According to rev-vdW-DF2, CpH adsorbed on bare Mo(110) (undissociated, 0.89 molecules/nm²) has a closest bonding distance of adsorbate C to surface Mo of 2.25 angstrom.